The reaction N-SiH(NH2)2* + NH3 → N-Si(NH2)3* + H2 (co-reactant's ligand exchange; following N-H* + SiH2Cl2 → N-SiH2Cl* + HCl and then N-SiH2Cl* + NH3 → N-SiH2(NH2)* + HCl and then N-SiH2(NH2)* + NH3 → N-SiH(NH2)2* + H2; the grafted Si is bonded to one NH of the surface) on β-Si3N4(0001) (NH2: 6.0/nm², NH: 6.0/nm²) (1.50 nm² cell) was studied in HSE06-D3(BJ)//r2SCAN+rVV10 with a ωB97M-V cluster correction (remark: not checked against measurements), where its adsorption energy before reaction (negative if bound) equals -0.35 eV, its reaction energy (from the separated reactants to the separated products) equals -0.48 eV, its reaction energy (from the separated reactants to the adsorbed products, before desorption) equals -0.56 eV and its desorption energy of the gaseous product equals 0.08 eV. Within rev-vdW-DF2//r2SCAN+rVV10, the reaction Ni(CO)4 → Ni(CO)3* + CO* (dissociative adsorption) on bare W(110) (1.13 nm² cell) (remark: not checked against measurements) is found to have an adsorption energy before reaction (negative if bound) of -4.56 eV, a reaction energy (from the separated reactants to the product) of -4.50 eV and a reaction energy (from the separated reactants to the product, at the best site found) of -4.76 eV. Within r2SCAN+rVV10, the reaction N-H* + AlHMe2 → N-AlMe2* + H2 (first ligand exchange) on AlN (10-10) surface, NH2:Al = 1:1 and H:N = 1:1 in the top layer, NH2 on Al and H on N (0.93 nm² cell) (remark: not checked against measurements) is found to have an adsorption energy before reaction (negative if bound) of -1.73 eV, a reaction energy (from the separated reactants to the separated products) of -2.08 eV, a reaction energy (from the separated reactants to the separated products, at the best site found) of -2.38 eV and a reaction energy (from the separated reactants to the adsorbed products, before desorption) of -0.97 eV. Within r2SCAN+rVV10, the reaction O-H* + Si(OMe)4 → O-Si(OMe)3* + MeOH (first ligand exchange) on α-cristobalite SiO2(101) with a single-silanol density of 4.9 nm⁻² (1.63 nm² cell) (remark: not checked against measurements) is found to have an adsorption energy before reaction (negative if bound) of -1.12 eV, a reaction energy (from the separated reactants to the separated products) of -0.70 eV, a reaction energy (from the separated reactants to the separated products, at the best site found) of -0.87 eV, a reaction energy (from the separated reactants to the adsorbed products, before desorption) of -0.96 eV and a desorption energy of the gaseous product of 0.26 eV. Within HSE06-D3(BJ)//r2SCAN+rVV10, the reaction H(g) + SiH2Cl* → SiH2* + HCl(g) (abstraction by a radical) at a surface C atom at a step's edge on otherwise H-terminated 4H-SiC(0001) with bilayer steps (a neighbouring C bears H, 2.62 nm² cell) (remark: not checked against measurements) is found to have an adsorption energy before reaction (negative if bound) of -0.16 eV, a reaction energy (from the separated reactants to the separated products) of 0.09 eV, a reaction energy (from the separated reactants to the adsorbed products, before desorption) of -0.01 eV and a desorption energy of the gaseous product of 0.10 eV. Within RPBE//r2SCAN+rVV10, the reaction O-H* + NbF5 → O-NbF4* + HF (first ligand exchange) on hydroxylated monoclinic HfO2(-111), with 2.3 terminal OH and 2.3 bridging OH per nm² (1.31 nm² cell) (remark: not checked against measurements; other bonds change too) is found to have an adsorption energy before reaction (negative if bound) of -1.35 eV. The etch step (*Ge)3GeF + MeOH(g) → (*Ge)3Ge(OCH3) + HF(g) (MeOH replacing F) on (111) surface of germanium with one F atop every top-layer Ge atom (1.25 nm² cell) was studied in HSE06-D3(BJ)//r2SCAN+rVV10 (remark: not checked against measurements), where its adsorption energy before reaction (negative if bound) equals -0.55 eV, its reaction energy (from the separated reactants to the separated products) equals -0.09 eV, its reaction energy (from the separated reactants to the adsorbed products, before desorption) equals -0.45 eV and its desorption energy of the gaseous product equals 0.36 eV. Within HSE06-D3(BJ)//r2SCAN+rVV10, the reaction GaCl3(g) + H* → GaCl2* + HCl(g) (exchange with a surface group; the molecule's Cl atom bonds to the surface group's H atom, and the rest of the molecule stays on the surface) at a surface In atom on InN(0001) with adsorbed H (H on three top atoms in four, 1.30 nm² cell) (remark: not checked against measurements) is found to have an adsorption energy before reaction (negative if bound) of -1.87 eV and a reaction energy (from the separated reactants to the separated products) of -1.32 eV. Within HSE06-D3(BJ)//r2SCAN+rVV10, the reaction O-H* + WF6 → O-WF5* + HF (first ligand exchange) on a-Al2O3 surface, OH coverage 7.2 nm⁻² (1.11 nm² cell) (remark: not checked against measurements; one patch of a glass that a learned potential made; other bonds change too) is found to have an adsorption energy before reaction (negative if bound) of -1.34 eV, a reaction energy (from the separated reactants to the separated products) of -1.11 eV, a reaction energy (from the separated reactants to the adsorbed products, before desorption) of -1.66 eV and a desorption energy of the gaseous product of 0.56 eV. The ligand transfer F* + CH3OH → OCH3* + HF, which hands OCH3 to a top Li atom (originally bonded to 5 F) on (100) surface of LiF (1.18 nm² cell) was studied in rev-vdW-DF2//r2SCAN+rVV10 (remark: not checked against measurements), where its adsorption energy before reaction (negative if bound) equals -0.35 eV, its reaction energy (from the separated reactants to the separated products) equals 1.02 eV, its reaction energy (from the separated reactants to the adsorbed products, before desorption) equals 0.63 eV and its desorption energy of the gaseous product equals 0.39 eV. Within ωB97M-V//r2SCAN+rVV10, the reaction GaCl3(g) → GaCl2* + Cl* (dissociative adsorption; GaCl2 goes to the As atom and Cl to the In atom) at two bonded surface atoms (bare In and bare As) on clean InAs(110) surface (1.57 nm² cell) (remark: not checked against measurements) is found to have an adsorption energy before reaction (negative if bound) of -2.31 eV and a reaction energy (from the separated reactants to the product) of -1.85 eV. Within r2SCAN+rVV10, the reaction GeH3SiH3(g) → GeH2SiH3* + H* (dissociative adsorption) at the two atoms of one dimer (bare Si and bare Si) on otherwise Cl-covered Si(001)-2×1 (2.36 nm² cell) (remark: not checked against measurements) is found to have an adsorption energy before reaction (negative if bound) of -0.79 eV and a reaction energy (from the separated reactants to the product) of -2.64 eV. The etch step *AsH + HBr(g) → Br (on 1 In) + *AsH-H (HBr splitting its H-Br bond; once the site has reacted with 1 HBr) on bare In0.5Ga0.5As(110) slab (1.46 nm² cell) was studied in r2SCAN+rVV10 (remark: not checked against measurements; the alloy is an ordered stand-in), where its adsorption energy before reaction (negative if bound) equals -0.72 eV and its reaction energy (from the separated reactants to the product) equals -0.56 eV. Within r2SCAN+rVV10, the reaction H(g) + F* → HF(g) (abstraction by a radical) at a surface C atom on diamond (110) (H-terminated apart from the reacting site) (a neighbouring C bears H, 1.07 nm² cell) (remark: not checked against measurements) is found to have an adsorption energy before reaction (negative if bound) of -0.08 eV, a reaction energy (from the separated reactants to the separated products) of -1.20 eV, a reaction energy (from the separated reactants to the adsorbed products, before desorption) of -1.25 eV and a desorption energy of the gaseous product of 0.06 eV. The reaction OH* + EtOH → OEt* + H2O (surface group's replacement) on hydroxylated anatase TiO2(001), with 4.7 terminal OH per nm² (1.28 nm² cell) was studied in rev-vdW-DF2//r2SCAN+rVV10 (remark: not checked against measurements), where its adsorption energy before reaction (negative if bound) equals -0.81 eV, its reaction energy (from the separated reactants to the separated products) equals -0.23 eV, its reaction energy (from the separated reactants to the adsorbed products, before desorption) equals -0.44 eV and its desorption energy of the gaseous product equals 0.21 eV. Within RPBE//r2SCAN+rVV10, the reaction NH3 → NH2* + H* (dissociative adsorption) on clean (111) surface of Al (1.10 nm² cell) (remark: not checked against measurements) is found to have an adsorption energy before reaction (negative if bound) of -0.36 eV, a reaction energy (from the separated reactants to the product) of 0.43 eV and a reaction energy (from the separated reactants to the product, at the best site found) of 0.11 eV. Within r2SCAN+rVV10, the etch step HBr(g) → Br (on 1 Ga) + H (on 1 P) (HBr splitting its H-Br bond, starting over Ga and P) on bare GaP(110) (1.25 nm² cell) (remark: not checked against measurements) is found to have an adsorption energy before reaction (negative if bound) of -0.43 eV, a reaction energy (from the separated reactants to the product) of -1.55 eV and an energy of the same dissociation (from the separated reactants to its lowest product found, which may be bonded otherwise than in the equation) of -1.74 eV. Within HSE06-D3(BJ)//r2SCAN+rVV10, the etch step (*Si)SiF3 + F2(g) → *SiF + SiF4(g) (F2 breaking the last Si-Si back bond; once the site has reacted with 2 F2) on Si0.5Ge0.5(100)-(2×1), with one F on each dimer atom (at a site where one Si atom starts bonded to F at 1.56, F at 1.59, F at 1.60, Si at 2.34 Å, 1.22 nm² cell) (remark: not checked against measurements; one random arrangement of the alloy) is found to have an adsorption energy before reaction (negative if bound) of -0.04 eV. The reaction InMe3 → InMe2* + Me* (dissociative adsorption) on adsorbate-free (10-10) surface of wurtzite-type ZnO (1.34 nm² cell) was studied in rev-vdW-DF2//r2SCAN+rVV10 (remark: not checked against measurements), where its adsorption energy before reaction (negative if bound) equals -1.64 eV and its reaction energy (from the separated reactants to the product) equals -1.73 eV. Within RPBE//r2SCAN+rVV10, the etch step (*NH)2(*O)SiF + HCl(g) → (*NH)2SiClF + *OH (HCl breaking the Si-O back bond) on NH2/OH/NH-terminated a-Si2N2O (1.7, 3.4 and 3.4 groups/nm², respectively) (at the Si that starts bonded to F at 1.59, O at 1.64, N at 1.69 and N at 1.71 Å, whose 1.64 Å bond breaks, 1.18 nm² cell) (remark: not checked against measurements; a proton is already shared or passed in the adsorbed state; one patch of a glass that a learned potential made; one site of one small amorphous model; the surface is metastable, as it has a lower form) is found to have an adsorption energy before reaction (negative if bound) of -0.43 eV. The reaction OH* + phenol → OPh* + H2O (surface group's replacement) on hydroxylated rutile-SnO2(110) carrying 4.7 terminal OH nm⁻² and 4.7 bridging OH nm⁻² (1.29 nm² cell) was studied in rev-vdW-DF2//r2SCAN+rVV10 (remark: not checked against measurements; sensitive to the slab's thickness), where its adsorption energy before reaction (negative if bound) equals -0.77 eV, its reaction energy (from the separated reactants to the separated products) equals 0.10 eV, its reaction energy (from the separated reactants to the separated products, at the best site found) equals -0.01 eV, its reaction energy (from the separated reactants to the adsorbed products, before desorption) equals -0.55 eV and its desorption energy of the gaseous product equals 0.65 eV. Within r2SCAN+rVV10, the reaction SiCl4(g) → SiCl3* + Cl* (dissociative adsorption; SiCl3 goes to the Ge atom and Cl to the Sn atom) at neighbouring atoms of two dimers in one row (bare Ge and bare Sn) on Ge(001)-(2×1):H surface, apart from the reacting sites (2.56 nm² cell) (remark: not checked against measurements) is found to have an adsorption energy before reaction (negative if bound) of -0.45 eV and a reaction energy (from the separated reactants to the product) of -1.80 eV. The etch step SF6(g) → 2 F (each on 2 Ni) + SF4 (on 2 Ni), where the SF4 is held only through its F, with no bond from its S to the surface (SF6 breaking its S-F bond) on adsorbate-free Ni(100) (0.96 nm² cell) was studied in RPBE//r2SCAN+rVV10 (remark: not checked against measurements), where its adsorption energy before reaction (negative if bound) equals 0.18 eV and its reaction energy (from the separated reactants to the product) equals -1.70 eV. Within r2SCAN+rVV10, the etch step CF4(g) → CF3 (near the surface, with no covalent bond to it) + F (on 1 Cu), with the surface's Cu-Cu and Cu-Cu formed (CF4 breaking its C-F bond) on bare Cu2O(111) slab (1.24 nm² cell) (remark: not checked against measurements; the surface is metastable, as it has a lower form) is found to have an adsorption energy before reaction (negative if bound) of -0.29 eV and a reaction energy (from the separated reactants to the product) of 1.21 eV.